Computed values

Task: estimate the DFT-PBEsol result for HfSiO$_{4}$ in Cmmm.
Answer: calculated VBM–CBM gap 1.7 eV
In the lab, HfSiO4 (amorphous) shows a band gap of 6.0 eV.

Q: What does DFT (LDA) give for BiSbSeTe2 in Cm?
A: The mean atomic volume is 30 Å³ per atom.

Q: What does DFT-r2SCAN give for an indium-on-zinc substitution in ordered Mg$_{0.6}$Zn$_{0.4}$O in I4/mmm (10% In doping)?
A: The length of lattice vector a is 3.011 Å, the unit-cell edge length c is 21.45 Å, the average distance from the impurity site to the 6 nearest atoms is 2.185 Å and the lattice volume change on a per-atom basis is 2.607 %.

Q: What does DFT-PBEsol give for a molybdenum-on-iron substitution in CoFeBaAs$_{2}$ in I$\bar{4}$m2 (1/5 substitution) (remark: doubtful: the average over energy may be far from the value at the Fermi level itself, and can even change the other way)?
A: The electronic DOS in a window of about ±0.4 eV centered on the Fermi energy is 0.702 states/eV per atom.

Task: estimate the DFT-PBE result for a molybdenum-on-antimony substitution in Na$_{3}$SbSeS$_{3}$ in R3m (1/4 substitution).
Answer: substitution energy E$_{sub}$ -0.6 eV

Q: What does DFT-PBE give for VTa$_{2}$N$_{3}$ in P$\bar{6}$2m?
A: The electronic DOS in a window of about ±0.2 eV centered on the Fermi energy is 0.200 states/eV per atom.

Q: What does DFT-PBEsol give for a (10$\bar{1}$0)-oriented CdCu$_{2}$Li surface in P6$_{3}$/mmc (3.7 Å thick film)?
A: The electronic DOS in a window of about ±0.2 eV centered on the Fermi energy is 0.289 states/eV per atom.

Q: What does vdW-DF-cx give for an ultrathin sheet of 2H-MoTe$_{2}$ (1L)?
A: The E$_{vac}$ − E$_{VBM}$ is 4.9 eV.
Experimentally, MoTe2 (P63/mmc) has an ionisation energy of 4.9 eV ((0001) face, photoemission).

Q: What does DFT-r2SCAN give for neutral antisite arsenic on the phosphorus sublattice in Al$_{4}$SbPAs$_{2}$ in Pm (32-atom simulation cell, with respect to the elemental phases)?
A: The formation energy is 0.1 eV.

Q: What does DFT-PBE give for a (100)-oriented Al$_{5}$Ag surface in C2/m (14.1 Å thick film) (remark: doubtful)?
A: The electronic DOS in a window of about ±0.2 eV centered on the Fermi energy is 0.391 states/eV per atom.

Task: estimate the DFT-PBE result for a (010)-oriented BiAgS surface in Pnma (6.6 Å thick film).
Answer: E$_{vac}$ − E$_{VBM}$ 4.8 eV

Task: estimate the DFT-PBEsol result for an iron-on-cobalt substitution in Ni$_{2}$CoSi$_{6}$ in Immm (1/4 substitution).
Answer: substitution energy E$_{sub}$ 0.1 eV